Calculated properties

reaction Ru(EtCp)(dmpd)* + H* → Ru(dmpd)* + EtCpH* on Ru(0001) precovered with 10.1 H per nm², 1.59 nm² cell, EtCpH: 1-ethylcyclopentadiene, dmpd: 2,4-dimethylpentadienyl by harmonic transition-state theory on r²SCAN+rVV10//rev-vdW-DF2 (remark: the same calculation in rev-vdW-DF2 missed its lab check on clean surfaces' barriers; the search may have missed a lower arrangement of the layer; only an estimate, as no saddle converged; may be too fast, as any rise to the separated fragments isn't counted) -> common logarithm of the rate constant of the forward reaction in s⁻¹ per site, at 200 °C and unit coverages -4.4, common logarithm of the rate constant of the forward reaction in s⁻¹ per site, at 300 °C and unit coverages -1.2, common logarithm of the rate constant of the forward reaction in s⁻¹ per site, at 400 °C and unit coverages 1.0
reaction Mo(PhEt)2* → Mo(cyclo[C(CHCH3)CHCHCHCHCH])(PhEt)* + H* on Mo(110) precovered with 9.1 NH per nm², 1.75 nm² cell, PhEt: ethylbenzene by harmonic transition-state theory on RPBE//rev-vdW-DF2 (remark: the program warned about an electronic state; the layer rearranges into a higher form than its reference, and a lower one may exist; may be too fast, as any rise to the separated fragments isn't counted; the reactant is unbound in this method, so this means little) -> log10 k_fwd (s⁻¹) at 200 °C -9.0, log10 k_fwd (s⁻¹) at 300 °C -5.2, log10 k_fwd (s⁻¹) at 400 °C -2.6